HISS gives a Cl atom occupying a S lattice site (Cl_S) in LaYPS (R3m, #160) (1 in every 7 substituted) a mean density of states in a window of roughly ±0.4 eV centred on E_F of 0.296 states/eV per atom. DFT (r2SCAN) gives a Si atom occupying a C lattice site (Si_C) (next to 6 Ti) in Zr₂WTi₂C₅ (R-3m, #166) (1 in every 20 substituted) a mean density of states in a window of roughly ±0.4 eV centred on E_F of 0.241 states/eV per atom. hybrid DFT (HSE06) gives a Pb atom occupying a Sn lattice site (Pb_Sn) in SnSbAs₂ (R3m, #160) (1 in every 7 substituted) a mean density of states in a window of roughly ±0.4 eV centred on E_F of 0.363 states/eV per atom. r2SCAN+rVV10 predicts that Ge₇Si₄C₃ (Cm, #8) has a mean density of states in a window of roughly ±0.4 eV centred on E_F of 0.078 states/eV per atom.